First-principles data

With HSE06 hybrid DFT, we obtain for Ag$_{2}$In$_{3}$ [P$\bar{3}$m1] a calculated electronic band gap of 0.00 eV.
With HSE06 hybrid DFT, we obtain for Cd2Ge2P3Sb [C2] a calculated electronic band gap of 1.05 eV.
With DSH, we obtain for ordered ZnGe$_{0.5}$Si$_{0.5}$P$_{2}$ [I$\bar{4}$] a calculated electronic band gap of 1.94 eV.
With SCAN0, we obtain for monoclinic In2TeSSe [No. 9] a calculated electronic band gap of 3.11 eV.
With r2SCAN meta-GGA, we obtain for Sc$_{2}$SbAsO$_{6}$ [R3m] a calculated electronic band gap of 4.24 eV.
With HSE06 hybrid DFT, we obtain for Sc$_{2}$PtO$_{2}$ [I4/mmm] a calculated electronic band gap of 0.00 eV.
Calculations on Li$_{2}$MgC$_{2}$O$_{6}$ [R$\bar{3}$m] with mBJ yield a calculated electronic band gap of 5.98 eV.
With BEEF-vdW, we obtain for RaBe$_{2}$P$_{2}$ [I4/mmm] a calculated electronic band gap of 0.51 eV.
Calculations on ScZrCo$_{4}$ [F$\bar{4}$3m] with SCAN+rVV10 yield a calculated electronic band gap of 0.00 eV.
With HSE03+SOC, we obtain for BiInF$_{4}$ [C2/c] a calculated electronic band gap of 2.16 eV.
With evGW0@r2SCAN, we obtain for B$_{5}$N$_{3}$PAs [Imm2] (at 4 GPa) a calculated electronic band gap of 1.32 eV.
As measured, CdS (P63mc) has a band gap of 2.4 eV (295 K). Calculations on hexagonal cadmium sulphide with LC-ωPBE yield a calculated electronic band gap of 7.06 eV.